DFT results

Within hybrid DFT (HSE06), tetragonal TiRb2Br4Cl2 (I4/mmm, tetragonal) is found to have a calculated Eg of 2.61 eV.
Within DFT-PBEsol, tetragonal CoCeGe3 (I4mm, tetragonal) (+1% uniaxial strain along [100], other dimensions held) is found to have a DOS near EF (about ±0.2 eV) of 1.316 states/eV per atom, an energy relative to the unstrained structure of 1.096 meV atom⁻¹ and a uniaxial stress (tension positive) of 1.952 GPa.
Within DFT (r2SCAN), orthorhombic ordered Ba0.5Sr0.5PtGe3 (Amm2, orthorhombic) (-1% uniaxial strain along [001]) is found to have a longest Ge–neighbour distance in the first coordination sphere of 2.733 Å.
Within hybrid DFT (HSE06), orthorhombic GaMo (Cmcm, orthorhombic) is found to have a minimum optical phonon frequency ω_min at the Γ point (imaginary modes negative) of 16.01 1/cm.
hexagonal Zn2CuMg (P63/mmc, hexagonal) was studied in DFT (r2SCAN), where its calculated Eg equals 0.00 eV.
tetragonal Al4Co5MnFe2 (I4/mmm, tetragonal) was studied in DFT (r2SCAN), where its average volume per atom equals 11.9 Å³/atom.
Within DFT-PBEsol, pyrite-type zinc peroxide (+3% biaxial strain in the (001) plane) (remark: without LO-TO splitting) is found to have a highest-frequency Γ mode without LO–TO splitting of 854 1/cm.
Within SevenNet-l3i5+D3(BJ) (machine-learned potential), cubic RhNbSi (F-43m, cubic) is found to have a speed of sound (longitudinal, polycrystalline) of 6.147 km/s, a speed of sound (shear waves, polycrystal) of 2.482 km/s and a Debye temperature from elastic wave velocities of 328.0 K.